Simulation summary

At the HSE06 hybrid DFT level, near-interface O vacancy in GeO2/Ge(001) (2.7 Å into the amorphous GeO2 from interface 1, at a site bonded to 2 Ge, Fermi level at the VBM of Ge, against O2 molecules) (remark: one site in one model; includes a wider rearrangement of the stack; its rebonding leaves an atom further out short of a bond; not converged with the cell's size; not checked against measurements) shows a formation energy (q = -2) of 4.78 eV.
At the r²SCAN+rVV10//rev-vdW-DF2 level, AlH(CH3) on Al/Cu-terminated θ-CuAl2(101) (remark: the same calculation in rev-vdW-DF2 missed its lab check) shows a formation energy with respect to solid Al and gas-phase CH4 of 0.06 eV.